Computed values

Formula & Space group & Case & Theory & Remark & Result \\
\hline
ZrTi$_2$C$_3$ (110) & I4/mmm & film 6.7 angstroms in thickness & DFT (PBEsol) & - & surface energy per unit area 1.74 J m-2 \\
BSe & P$\bar{3}$m1 & isolated sheet, 3 monolayers & HSE06+D3 & - & calculated band gap 3.21 eV \\
ordered In$_{0.5}$Ga$_{0.5}$O (10$\bar{1}$0) & R$\bar{3}$m & film 4.3 angstroms in thickness & MACE-MPA-0+D3(BJ) (machine-learned potential) & - & surface energy per unit area 1.05 J m-2 \\
Sc$_5$RhPd$_4$ (110) & P4/mmm & film 9.2 angstroms in thickness & DFT (PBEsol) & doubtful: the average over energy may be far from the value at the Fermi level itself, and can even change the other way & DOS near E$_F$ (about ±0.2 eV) 0.564 states/eV per atom \\
Mn$_2$Ni$_3$Cu$_3$ & R32 & - & DFT (r2SCAN) & - & DOS near E$_F$ (about ±0.4 eV) 0.537 states/eV per atom; degree of spin polarisation around E$_F$ -27.17 %; max. atomic spin moment m$_s$ 3.801 μB \\
Ca$_4$YIn$_5$ (110) & P4/mmm & film 10.7 angstroms in thickness & HISS & doubtful & DOS near E$_F$ (about ±0.2 eV) 0.509 states/eV per atom \\
LaAuAl & Imm2 & neutral La vacancy (12-fold site), 24-atom cell & HISS & - & DOS near E$_F$ (about ±0.4 eV) 0.460 states/eV per atom \\
CoPd$_2$ (001) & C2/m & film 17.8 angstroms in thickness & hybrid DFT (HSE06) & - & work function 4.58 eV \\
SbP & R3m & isolated sheet, 1L & rVV10 & - & hole effective mass (harmonic mean over directions) 0.177 mₑ \\
TiNbWN3 & P-6 & neutral W vacancy, 36-atom cell, from the pure elements & DFT (PBEsol) & - & energy of formation 2.68 eV \\
CaSn$_2$ & R$\bar{3}$m & - & DFT (LDA) & doubtful: it includes the strain energy of another functional's geometry & E$_f$ -0.51 eV/atom \\
RuPdO$_4$ (010) & Cmmm & film 9.5 angstroms in thickness & DFT (r2SCAN) & - & calculated band gap 0.00 eV \\
Si2Sb2TeS5 & P1 & - & HSE06+D3(BJ) & - & median of the energy distribution of optical transitions 4.252 eV \\
CuMoO$_4$-III & - & antimony dopant on a copper site, site fraction 1/4 & BEEF-vdW & not the ground state & net spin magnetization integrated over the cell 0.001 μB; max. atomic spin moment m$_s$ 0.000 μB \\
Ge$_5$Te$_6$ & C2/m & - & PET-OMAD-S (machine-learned potential) & - & volume 26.3 Å³ per atom \\
LaCuZnGa$_2$ & I$\bar{4}$m2 & neutral copper-on-gallium antisite, 25 atoms per supercell & DFT (PBEsol) & - & DOS near E$_F$ (about ±0.4 eV) 0.514 states/eV per atom \\
NbCo$_5$Al$_4$ & P4/mmm & - & DFT (r2SCAN) & - & a 2.793 Å; unit cell dimension c 15.08 Å \\
Nb$_2$PtSi$_2$ & P4/mbm & - & HSEsol & - & DOS near E$_F$ (about ±0.4 eV) 0.417 states/eV per atom \\
Mg$_4$Pd$_2$Ag$_3$ (10$\bar{1}$0) & P$\bar{3}$m1 & film 7.8 angstroms in thickness & hybrid DFT (HSE06) & doubtful & DOS near E$_F$ (about ±0.2 eV) 0.302 states/eV per atom \\
ZrPdAg (110) & I4mm & film 4.9 angstroms in thickness & DFT (PBEsol) & - & DOS near E$_F$ (about ±0.2 eV) 0.823 states/eV per atom \\
Sc5Ru4Au & P4/mmm & - & DFT (PBEsol) & - & lowest ω$_{opt}$(Γ) (< 0 if imaginary) 47.14 1/cm \\
Ca$_2$RhAl$_3$ & R$\bar{3}$m & neutral rhodium-site vacancy, 24-atom cell, chemical potentials of the pure elements & r2SCAN+SOC & - & energy of formation 2.48 eV \\
HfTi$_4$C$_2$N$_3$ & R3m & neutral hafnium-site vacancy, 40 atoms per supercell & r2SCAN+SOC & - & DOS near E$_F$ (about ±0.4 eV) 0.267 states/eV per atom \\
mitrofanovite Pt$_3$Te$_4$ & - & sulfur dopant on a tellurium site (site 1 of 2), site fraction 1/16 & DFT (PBEsol) & - & substitutional energy 0.30 eV \\